| compound | case | theory | remark | result |
|---|---|---|---|---|
| Cl diffusion along the (101̄1)[12̄10] symmetric tilt grain boundary in hcp Ru | - | RPBE | the same calculation in r2SCAN missed its lab check | energy of the substitutional Cl above the most stable state of Cl there 0.00 eV; energy of the pair of substitutional Cl and a vacancy on Ru sites above the most stable state of Cl there 0.63 eV; energy of the Cl interstitial or interstitialcy above the most stable state of Cl there 1.61 eV |
| Cl diffusion along the Σ11 [11̄0] symmetric tilt boundary with a (113) boundary plane in fcc Cu | - | r2SCAN | this method missed its lab check | energy of the substitutional Cl above the most stable state of Cl there 0.00 eV; energy of the pair of substitutional Cl and a vacancy on Cu sites above the most stable state of Cl there 0.15 eV; energy of the Cl interstitial or interstitialcy above the most stable state of Cl there 1.37 eV |
| Cl diffusion along the coincidence interface of Rh(111) with two sheets of graphene | matched at 13:16 surface cells, rotated by 13.9°, graphene strained by -1.6% and -1.6% | RPBE+D4 | the same calculation in r2SCAN missed its lab check; an idealized interface; its electronic state is unsure; its dispersion energy is unsure | energy of the substitutional Cl above the most stable state of Cl there 0.00 eV; energy of the pair of substitutional Cl and a vacancy on Rh sites above the most stable state of Cl there 0.81 eV; energy of the Cl interstitial or interstitialcy above the most stable state of Cl there 0.01 eV |